The (110) surface plane of chalcopyrite CdGeAs2 (I-42d) was studied in r²SCAN (remark: on (110), C next to Ge, O to As and Cd), where its Ea(CO2(g) dissociative adsorption, r2SCAN) equals 1.688 eV, its activation barrier Ea for CO2(ads) dissociation calculated with the r2SCAN functional equals 1.88 eV, its transition-state (TS) energy for CO2 splitting at the r2SCAN level equals 1.69 eV and its energy of dissociatively adsorbed CO2 with adjacent fragments, using the r²SCAN functional equals 1.64 eV. Within r²SCAN, the (10-10) surface plane of hexagonal ScFe6Sn6 (P6/mmm) (remark: on the ScFe2Sn2 side of (10−10), with the saddle 1.13 eV below the gas) is found to have an Ea(CO2(g) dissociative adsorption, r2SCAN) of 0.00 eV. The (100) surface of Ca2Ni21B6 (Fm-3m) was studied in r²SCAN (remark: on (100), with the saddle 1.60 eV below the gas), where its Ea(CO2(g) dissociative adsorption, r2SCAN) equals 0.00 eV. The (211) surface plane of cubic Ti6InBi (Pm-3) was studied in r²SCAN (remark: on (211), with the saddle 3.77 eV below the gas), where its Ea(CO2(g) dissociative adsorption, r2SCAN) equals 0.00 eV. The (102) surface of Er2Cu3Si (Pmm2) was studied in the study of a molecule's splitting in DFT (r2SCAN, on a path from the gas that only a learned potential relaxed) (remark: on the CuSi side of (102)), where its Ea(CO2(g) dissociative adsorption, r2SCAN) equals 0.00 eV. Within r²SCAN, the (301) surface plane of tetragonal In4SnBi4 (I4/m) (remark: on (301), C nearest to Sn, O to In) is found to have an Ea(CO2(g) dissociative adsorption, r2SCAN) of 1.429 eV. Within r²SCAN, the (112) surface plane of tetragonal SrSm2FeSe5 (I4/mcm) (remark: on (112), C next to Fe, O to Fe and Sm) is found to have an Ea(CO2(g) dissociative adsorption, r2SCAN) of 1.304 eV, an energy of dissociatively adsorbed CO2 with adjacent fragments, using the r²SCAN functional of 0.88 eV and a transition-state (TS) energy for CO2 splitting at the r2SCAN level of 1.30 eV. Within r²SCAN, the (031) surface plane of triclinic Cu13Si2 (P-1) (remark: on (031), C next to Cu, O to Cu and Si) is found to have an Ea(CO2(g) dissociative adsorption, r2SCAN) of 0.786 eV and an energy of dissociatively adsorbed CO2 with adjacent fragments, using the r²SCAN functional of -0.13 eV.